{"formula": "monoclinic hafnium oxide", "case": "Y–Ta defect pair (Y(Hf)–Ta(Hf)), +1 charge state, S = 1/2, symmetry close to C1", "xc": "DD-PBE0 on HSE06 geometries", "spin population summed over all Hf atoms [electrons]": -0.03, "spin population summed over all O atoms [electrons]": 1.04, "spin population summed over all Ta atoms [electrons]": 0.00, "spin population summed over all Y atoms [electrons]": 0.00}